Computed values

* PtSnV2Se8 (C2/m, no. 12): rVV10 bulk elastic modulus 44 GPa
* RhZnSb (F-43m): DFT-PBEsol bulk elastic modulus 124 GPa
* HfZrN (P2/m, no. 10): DFT-r2SCAN bulk elastic modulus 171 GPa
* Li4BaSrO4 (C2/m): DFT (LDA) bulk elastic modulus 74 GPa
* Ti2Co3Ir3 (R-3m, no. 166): DFT-PBEsol bulk elastic modulus 280 GPa
* Ti4Ru5Ga (P4/mmm, no. 123): PET-OMat-S (machine-learned potential) bulk elastic modulus 203 GPa
* Pd4SiP (I41/amd): PET-MAD-S 1.6 (machine-learned potential) bulk elastic modulus 139 GPa
* Be2GeSiP4 (I-4, no. 82): DFT-r2SCAN bulk elastic modulus 96 GPa
* Zn5SeTe4 (I-4m2, no. 119): PET-MAD-S 1.6 (machine-learned potential) bulk elastic modulus 49 GPa
* Mg4HgSeTe4 (Imm2, no. 44): DFT-r2SCAN bulk elastic modulus 39 GPa
* BaPt2As2 (I4/mmm, no. 139): DFT-PBEsol bulk elastic modulus 113 GPa
* Ta3WMo4Ru4Pt4 (Immm): DFT-PBEsol bulk elastic modulus 296 GPa